compound; space group; case; method; result
Pu₂O₂S; #164; -; DFT-r2SCAN; net magnetic moment μ 2.00 μB/atom
La3SnN2; I4/mmm; at 3 GPa; AM05; N(E) within ~0.2 eV of E_F 0.537 states/eV per atom
NaTi₂Cl₆; #162; -; DFT-r2SCAN; formation enthalpy -1.95 eV per atom
Li₂CuIn; #216; -; DFT (LDA); softest optical mode frequency at q = 0 (negative if unstable) 159.6 cm^-1